Computed values

Calculations on an O vacancy near the interface of SiO2 on the polar faces of GaN (1.2 Å into the amorphous SiO2 from interface 1, the Ga face, (0001), of GaN against SiO2) with r2SCAN (remark: one site in one model; shallow levels aren't counted) yield a stable charge with the Fermi level at the VBM of GaN of 2 e and a stable charge with the Fermi level at the CBM of GaN of 0.00 e. With HISS, we obtain for a Ga vacancy holding 3 added H near the Al2SiO5-on-GaN(0001) interface (Ga-face GaN(0001)/Al2SiO5, interface no. 1, 3.5 Å on the GaN side) (remark: one site in one model; shallow levels aren't counted; includes a wider rearrangement of the stack; its depth differs with its charge) a stable charge with the Fermi level at the VBM of GaN of 6 e and a stable charge with the Fermi level at the CBM of GaN of 0.00 e.